DFT results

At the hybrid DFT (HSE06) level, the ZnInAlTe3Se (001) surface (P1, no. 1) (terminated by a half layer of In, with Te beneath, from the bulk band edges) shows a valence band maximum below the vacuum level of 5.3 eV.